{"formula": "Sr₂Ag₃Al₄Sn", "sg": "P4̄m2, tetragonal", "xc": "r2SCAN", "resistivity times mean free path along worst axis [×10⁻¹⁶ Ω m²]": 26.0}
{"formula": "Ca₄Al₃Sn", "sg": "Pmm2, orthorhombic", "xc": "r2SCAN", "elastic constant (C44) [GPa]": 18.5, "elastic constant (C55) [GPa]": 27.9, "elastic constant (C66) [GPa]": 35.0}
{"formula": "Eu₃Rh₂H₁₂", "sg": "P3̄m1, trigonal", "xc": "r2SCAN", "net moment [μB per atom]": 1.24}
{"formula": "NiSbP", "sg": "P2₁/c, monoclinic", "xc": "r2SCAN", "plasma frequency [eV]": 3.36, "rms Fermi velocity [×10⁵ m/s]": 4.43, "resistivity times mean free path [×10⁻¹⁶ Ω m²]": 20.9, "lowest plasma frequency [eV]": 3.00, "highest plasma frequency [eV]": 3.74, "resistivity times mean free path along best axis [×10⁻¹⁶ Ω m²]": 18.8}
{"formula": "AgPbAsO₄", "sg": "P1̄, triclinic", "xc": "r2SCAN", "distance to the next valence band [eV]": 0.48}
{"formula": "Ti₃NbFe₂", "sg": "P4/mmm, tetragonal", "xc": "r2SCAN", "energy of formation [eV per atom]": -0.12}
{"formula": "TaNb₂Ru₅", "sg": "Pbam, orthorhombic", "xc": "r2SCAN", "energy of formation [eV per atom]": -0.33}
{"formula": "HfAu₅", "sg": "Cmmm, orthorhombic", "xc": "r2SCAN", "energy of formation [eV per atom]": -0.27}